DFT results

crystal & space group & system & method & remark & result \\
\hline
cesium rubidium cadmium phosphide CsRbCd$_{2}$P$_{2}$ & P$\bar{3}$m1 & (11$\bar{2}$0) facet, film 4.4 angstroms in thickness & DFT-HSE06 & - & electron affinity 0.95 eV \\
Hf2FePdCu2Al2 & Pmm2 & - & DFT-PBEsol & - & density of electronic states g(E) within roughly 0.4 eV on either side of the Fermi level 0.545 states/eV per atom; largest atomic spin magnetic moment 1.315 μB; spin polarisation of the electronic states near the Fermi level -4.61 % \\
MgY$_{2}$Ag intermetallic & - & (110)-cut slab, t ≈ 10 Å, outermost Ag atoms replaced with Cd & rev-vdW-DF2 & - & density of electronic states g(E) within roughly 0.2 eV on either side of the Fermi level 1.210 states/eV per atom \\
gold antimonide Au$_{3}$Sb$_{2}$ & R$\bar{3}$m & (11$\bar{2}$0) facet, film 7.9 angstroms in thickness & DFT-r2SCAN & - & density of electronic states g(E) within roughly 0.2 eV on either side of the Fermi level 0.514 states/eV per atom \\
calcium scandium selenide CaScSe$_{2}$ & P4/mmm & $\mathrm{Hf_{Ca}}$, substituted fraction x = 1/8 & DFT-PBEsol & - & density of electronic states g(E) within roughly 0.4 eV on either side of the Fermi level 0.413 states/eV per atom \\
O$_{5}$SbV & C2/c & $\mathrm{Sb_{V}}$ (q = 0), 28-atom supercell, referenced to the pure elements & DFT-HSE06 & doubtful: it includes the strain energy of another functional's geometry & E$_{f}$ 4.96 eV \\
VRh$_{2}$ intermetallic & - & (100)-cut slab, roughly 10 angstroms thick & AM05 & - & work function Φ 4.14 eV \\
Mn2NiO8 & - & Tc substituting for Mn in a sheet, 1 in 6 & GAM & doubtful & electron affinity 7.22 eV \\
(10$\bar{1}$0) SSbSc$_{2}$ surface & R$\bar{3}$m & film 9.9 angstroms in thickness & DFT-r2SCAN & - & density of electronic states g(E) within roughly 0.2 eV on either side of the Fermi level 0.564 states/eV per atom \\
H$_{2}$S$_{3}$SeV$_{2}$ & Pm & - & HSE12 & - & strong-absorption edge at α = 10 × 10⁴ cm⁻¹ 2.852 eV; reflectivity at 589 nm 34.94 %; index of refraction at 589 nm 3.891; extinction coefficient κ (λ = 589 nm) 0.001; index of refraction at 193 nm 1.901; extinction coefficient κ (λ = 193 nm) 2.619 \\
barium strontium sulfide BaSr$_{2}$S$_{3}$ & P$\bar{3}$m1 & $\mathrm{V_{Sr}}$ (q = 0), 24 atoms per supercell & SCAN+rVV10 & - & net spin magnetic moment per cell 2 μB; largest atomic spin magnetic moment 0.178 μB \\
hafnium titanium telluride HfTiTe$_{4}$ & P2/m & - & optB88-vdW & - & density of electronic states g(E) within roughly 0.2 eV on either side of the Fermi level 0.376 states/eV per atom; Hill-averaged shear modulus G$_{H}$ 18.44 GPa; polycrystalline Young's modulus (Hill) 45.82 GPa; ν$_{H}$ 0.242 \\
Ta$_{6}$W$_{5}$Al intermetallic & Immm & (001) facet, film 20.5 angstroms in thickness & DFT-PBEsol & - & density of electronic states g(E) within roughly 0.2 eV on either side of the Fermi level 0.700 states/eV per atom \\
ZrNbGa & I4/mmm & (100) surface, 7.6 Å film & DFT-r2SCAN & - & average nearest-neighbor distance 2.734 Å; vertical distance between the film's topmost and bottommost nuclei 6.181 Å; shortest interatomic distance d$_{min}$ 2.676 Å \\
Y4AlSe2 & Cmcm & - & DFT-PBEsol & - & bulk elastic modulus 71 GPa \\
hafnium titanium phosphide HfTi$_{3}$P$_{2}$ & I4mm & (100) facet, film 5.4 angstroms in thickness & DFT-PBEsol & - & density of electronic states g(E) within roughly 0.2 eV on either side of the Fermi level 1.473 states/eV per atom \\